Simulation summary

rev-vdW-DF2 run on H2_ads → 2 H_ads on Mo(110) ((CH3)3CN precoverage = 1.7 nm⁻²), periodic surface cell of 1.75 square nanometres (remark: this method missed its lab check on clean surfaces' barriers; the clean surface's cell may differ in width) finished: energy of the transition state less that on the clean surface, both relative to the gas = 0.01 eV
optB88-vdW//rev-vdW-DF2 run on reaction Ru(dmbd)(CO)3* → Ru(CO)3* + dmbd* on Ru(0001) precovered with 0.6 dmbd per nm², 1.59 nm² cell, dmbd: 2,3-dimethylbutadiene (remark: the same calculation in rev-vdW-DF2 missed its lab check on clean surfaces' barriers; the clean surface's value is doubtful; DFT didn't follow the whole path) finished: energy of the transition state less that on the clean surface, both relative to the gas = -0.02 eV
RPBE//rev-vdW-DF2 run on the reaction RhCp(CO)2* + O* → Rh(cyclo[CCHCHCHCH])(CO)2* + OH* on Rh(111) precovered with 5.1 O per nm², 1.57 nm² cell (remark: the clean surface's cell may differ in width; it binds differently on the clean surface) finished: energy of the transition state less that on the clean surface, both relative to the gas = 1.82 eV
r2SCAN+rVV10//rev-vdW-DF2 run on reaction H2* → 2 H* on Ni/Si-terminated NiSi(111) precovered with 5.2 H per nm², periodic surface cell of 1.16 square nanometres (remark: the same calculation in rev-vdW-DF2 missed its lab check on clean surfaces' barriers; the layer rearranges into a higher form than its reference, and a lower one may exist; the search may have missed a lower arrangement of the layer; it binds differently on the clean surface) finished: energy of the transition state less that on the clean surface, both relative to the gas = 0.33 eV
rev-vdW-DF2 run on bond scission step CCHCHCHC* → CCHCHCC* + H* on the Al/Ni-terminated (110) facet of NiAl at an initial coverage of 8.5 O* per nm², periodic surface cell of 0.94 square nanometres (remark: this method missed its lab check on clean surfaces' barriers; the surface itself rearranges; the layer rearranges into a higher form than its reference, and a lower one may exist) finished: energy of the transition state less that on the clean surface, both relative to the gas = 1.08 eV
optB88-vdW//rev-vdW-DF2 run on the reaction Ir(CH2CHCH2)(CO)3* + H* → Ir(CO)3* + CH3CHCH2* on Ir(211) precovered with 5.5 H per nm², 1.82 nm² cell (remark: the same calculation in rev-vdW-DF2 missed its lab check on clean surfaces' barriers; only an estimate, as no saddle converged; the clean surface's value is doubtful) finished: energy of the transition state less that on the clean surface, both relative to the gas = 1.24 eV
r2SCAN+rVV10//rev-vdW-DF2 run on the reaction MoF6* + H* → MoF5* + HF* on Si-terminated tetragonal MoSi2(112) precovered with 7.3 H per nm², 1.24 nm² cell (remark: the same calculation in rev-vdW-DF2 missed its lab check on clean surfaces' barriers; a lower path, on which other bonds change too, may exist; the clean surface's value is doubtful; it binds differently on the clean surface) finished: energy of the transition state less that on the clean surface, both relative to the gas = 0.92 eV
rev-vdW-DF2 run on reaction Cu(acac)2* → Cu(acac)* + acac* on Al-terminated θ-CuAl2(001) precovered with 1.1 acac per nm², 1.83 nm² cell, acac: acetylacetonate (remark: this method missed its lab check on clean surfaces' barriers; the barrier may be far too high, as the path may not begin at the reactant's lowest pose; the surface itself rearranges; the clean surface's value is doubtful; it binds differently on the clean surface) finished: energy of the transition state less that on the clean surface, both relative to the gas = 0.58 eV
optB88-vdW//rev-vdW-DF2 run on reaction Al(N(CH3)2)3* → Al(N(CH3)2)2* + N(CH3)2* on Al/Rh-terminated RhAl(110) precovered with 12.4 F per nm², periodic surface cell of 1.77 square nanometres (remark: the same calculation in rev-vdW-DF2 missed its lab check on clean surfaces' barriers; the layer has a lower arrangement that the search missed; the surface itself rearranges; the layer rearranges into a lower form than its reference; may include a further rebuilding of the surface; it binds differently on the clean surface) finished: energy of the transition state less that on the clean surface, both relative to the gas = -0.76 eV
rev-vdW-DF2 run on reaction Si3H8* + Cl* → SiH3SiH2SiH2* + HCl* on Si-terminated C54-TiSi2(111) precovered with 10.3 Cl per nm², periodic surface cell of 1.36 square nanometres (remark: this method missed its lab check on clean surfaces' barriers; the layer has a lower arrangement that the search missed; the barrier may be too high, as the path starts above the reactants' lowest state; the surface itself rearranges; may include a further rebuilding of the surface; it binds differently on the clean surface) finished: energy of the transition state less that on the clean surface, both relative to the gas = 2.65 eV
r2SCAN+rVV10//rev-vdW-DF2 run on reaction NH* + O* → OH* + N* on Si-terminated CoSi2(111) precovered with 5.4 SiCl per nm², periodic surface cell of 1.12 square nanometres (remark: the same calculation in rev-vdW-DF2 missed its lab check on clean surfaces' barriers; only an estimate, as no saddle converged; the top lies below the separated reactants or products) finished: energy of the transition state less that on the clean surface, both relative to the gas = -0.07 eV